Calculated properties

According to hybrid DFT (HSE06), Co$_3$Mo$_2$Si Laves phase has a calculated E$_{gap}$ of 0.00 eV. According to hybrid DFT (HSE06), intermetallic MgAu$_5$Zn$_2$ (space group I4/mmm, tetragonal) has a calculated E$_{gap}$ of 0.00 eV. At the DFT (LDA) level, MgTlAlTe$_4$ (magnesium thallium aluminum telluride) (space group I-4, tetragonal) shows an elastic stiffness constant C$_{44}$ of 20.84 GPa, a Poisson's ratio ν$_H$ in the Hill approximation of 0.298, a polycrystalline longitudinal elastic wave velocity v$_l$ of 3.103 km s⁻¹, an isotropic aggregate V$_S$ of 1.664 km s⁻¹ and an elastic Debye temperature θ$_D$ of 173.6 K. At the DFT (LDA) level, AsPSiZn (space group Cc, monoclinic) shows a conduction-band effective mass of 0.34 m_0. At the HISS level, cesium hydrogen sulfide (space group P2$_1$/m, monoclinic) shows a conduction-band effective mass of 0.40 m_0. According to PET-OMAD-S (machine-learned potential), Ti$_4$InSnC$_2$ (titanium indium tin carbide) (space group P-6m2, hexagonal) has an elastic stiffness constant C$_{44}$ of 85.07 GPa, a Poisson's ratio ν$_H$ in the Hill approximation of 0.226, a polycrystalline longitudinal elastic wave velocity v$_l$ of 6.225 km s⁻¹, an isotropic aggregate V$_S$ of 3.702 km s⁻¹ and an elastic Debye temperature θ$_D$ of 499.3 K. At the SG4 level, Al$_7$P$_4$Sb$_3$ (space group R3, rhombohedral) (-1% biaxial strain in the (11-20) plane) shows a hole conductivity effective mass (directional harmonic mean) of 0.315 m_0. According to HSE03, neptunium tribromide (space group P6$_3$/m, hexagonal) (+2.4% biaxial strain in the (0001) plane) has a calculated E$_{gap}$ of 2.96 eV.